Simulation summary

N12 gives the (100) surface of Ta2Mo (space group C2/m) (8.0 Å film) a density of electronic states g(E) within roughly 0.2 eV on either side of the Fermi level of 1.128 states/eV per atom.

DFT-HSE06 predicts that a (100) film of CoAu₂Zn₅ (about 8 Å thick (on the ordered crystal's own axes), with Pt for the outermost Au) has a density of electronic states g(E) within roughly 0.2 eV on either side of the Fermi level of 0.281 states/eV per atom.

r2SCAN+SOC predicts that half-Heusler YbPtSb has a density of electronic states g(E) within roughly 0.2 eV on either side of the Fermi level of 5.480 states/eV per atom and an avg. Fermi velocity vF of 0.467 10⁵ m/s.

DFT-HSE06 predicts that the (101̄0) face of hexagonal LaCuGa (space group P6̄2m, No. 189) (18.2 Å film) has a density of electronic states g(E) within roughly 0.2 eV on either side of the Fermi level of 0.584 states/eV per atom.

DFT-PBEsol predicts that the (112̄0) face of trigonal MgIr₂Sn₂ (space group P3̄m1, No. 164) (8.9 Å film) has a density of electronic states g(E) within roughly 0.2 eV on either side of the Fermi level of 0.564 states/eV per atom.

r2SCAN+SOC predicts that the (110) surface of Ru2Ir3Zn (space group P4/mmm) (5.7 Å film) has a density of electronic states g(E) within roughly 0.2 eV on either side of the Fermi level of 1.075 states/eV per atom.

DFT-r2SCAN predicts that the (101̄0) face of hexagonal ZrPo (space group P6₃/mmc, No. 194) (16.3 Å film) has a density of electronic states g(E) within roughly 0.2 eV on either side of the Fermi level of 0.601 states/eV per atom.

DFT (LDA) gives the (100) surface of UPS (space group P4/nmm) (14.8 Å film) a density of electronic states g(E) within roughly 0.2 eV on either side of the Fermi level of 1.947 states/eV per atom, an electron spin polarization in an energy window around EF of 62.93 % and a maximum local spin moment of 1.974 μ_B.

WC gives a (100) film of Pd₂Au₂Bi (about 14 Å thick (on the ordered crystal's own axes), with Cu for the outermost Au) a density of electronic states g(E) within roughly 0.2 eV on either side of the Fermi level of 0.503 states/eV per atom.

DFT-r2SCAN predicts that monoclinic WTaAs₃ (space group C2/m, No. 12) has a density of electronic states g(E) within roughly 0.2 eV on either side of the Fermi level of 0.372 states/eV per atom.

DFT-r2SCAN gives cubic TiMnIrZn (space group F4̄3m, No. 216) a density of electronic states g(E) within roughly 0.2 eV on either side of the Fermi level of 0.619 states/eV per atom, an avg. Fermi velocity vF of 3.154 10⁵ m/s, an electron spin polarization in an energy window around EF of -14.86 % and a maximum local spin moment of 3.923 μ_B.

DFT-r2SCAN gives the (110) face of orthorhombic Ti₃AlO (space group Cmcm, No. 63) (5.8 Å film) a density of electronic states g(E) within roughly 0.2 eV on either side of the Fermi level of 0.964 states/eV per atom.

DFT (LDA) predicts that Sc4SiSe3 (space group I4/mmm) has a density of electronic states g(E) within roughly 0.2 eV on either side of the Fermi level of 0.420 states/eV per atom.

MS0 predicts that the (110) face of orthorhombic CaPtAl₄ (space group Cmcm, No. 63) (8.1 Å film) has a density of electronic states g(E) within roughly 0.2 eV on either side of the Fermi level of 0.414 states/eV per atom.

DFT-r2SCAN gives the (112̄0) face of hexagonal Co₃Ag (space group P6̄m2, No. 187) (3.9 Å film) a density of electronic states g(E) within roughly 0.2 eV on either side of the Fermi level of 0.606 states/eV per atom, an electron spin polarization in an energy window around EF of -64.51 % and a maximum local spin moment of 2.085 μ_B.

DFT-r2SCAN gives the (001) face of orthorhombic Ti₅Co₆Zn (space group Immm, No. 71) (18.6 Å film) (remark: doubtful) a density of electronic states g(E) within roughly 0.2 eV on either side of the Fermi level of 0.526 states/eV per atom, an electron spin polarization in an energy window around EF of 32.78 % and a maximum local spin moment of 1.245 μ_B.

DFT-PBEsol predicts that the (100) face of monoclinic NbPt₄Pd₂ (space group C2/m, No. 12) (8.7 Å film) has a density of electronic states g(E) within roughly 0.2 eV on either side of the Fermi level of 0.847 states/eV per atom.

DFT-r2SCAN predicts that the (100) face of orthorhombic MoMn₂B₄ (space group Immm, No. 71) (6.0 Å film) has a density of electronic states g(E) within roughly 0.2 eV on either side of the Fermi level of 0.322 states/eV per atom, an electron spin polarization in an energy window around EF of 6.49 % and a maximum local spin moment of 3.039 μ_B.

vdW-DF-cx gives the (110) face of cubic ScHfIrCu (space group F4̄3m, No. 216) (11.4 Å film) a density of electronic states g(E) within roughly 0.2 eV on either side of the Fermi level of 0.712 states/eV per atom.

DFT-r2SCAN predicts that the (010) face of monoclinic Zr₂Ti₃Ni₂ (space group C2/m, No. 12) (9.7 Å film) has a density of electronic states g(E) within roughly 0.2 eV on either side of the Fermi level of 1.180 states/eV per atom.

v2-sregTM gives the (100) face of tetragonal TaMo₂B₂ (space group P4/mbm, No. 127) (12.1 Å film) a density of electronic states g(E) within roughly 0.2 eV on either side of the Fermi level of 0.481 states/eV per atom.

DFT-HSE06 gives the (010) face of orthorhombic TiV₂WN₂ (space group Imm2, No. 44) (8.4 Å film) a density of electronic states g(E) within roughly 0.2 eV on either side of the Fermi level of 0.460 states/eV per atom.

DFT-PBEsol predicts that hexagonal Ca₆AuSb₂ (space group P6̄2m, No. 189) (remark: doubtful: the k-mesh, or the interpolation on it, may be too coarse) has a density of electronic states g(E) within roughly 0.2 eV on either side of the Fermi level of 0.311 states/eV per atom.

DFT-r2SCAN predicts that orthorhombic VWGeSi₃ (space group Amm2, No. 38) has a density of electronic states g(E) within roughly 0.2 eV on either side of the Fermi level of 0.312 states/eV per atom.